Calculated properties

compound, space group, functional, cell volume per atom [Å3/atom]
Mn3SeS2, Cmcm, HSE06, 18.4